DFT results

Within revTPSS, L12 PtCu3 (P = 2.5 GPa) (remark: doubtful) is found to have a density of states within about 0.2 eV of the Fermi energy of 0.457 states/eV per atom and a ⟨v_F⟩ of 5.235 10⁵ m/s.

Within PW91, WC-type MoP ([1-100]–[11-20] shear strain: +3.38%) is found to have a density of states within about 0.2 eV of the Fermi energy of 0.409 states/eV per atom and a ⟨v_F⟩ of 5.959 10⁵ m/s.

Within PBEsol, Ag2PbSnS4 [C2/m] is found to have a density of states within about 0.2 eV of the Fermi energy of 0.216 states/eV per atom.

Ru2IrCuAl4 [Pmmm] (biaxially strained by +2.25% in the (100) plane) was studied in PBE, where its density of states within about 0.2 eV of the Fermi energy equals 0.278 states/eV per atom, its elastic strain energy equals 12.68 meV atom⁻¹ and its average in-plane stress (tensile positive) equals 6.873 GPa.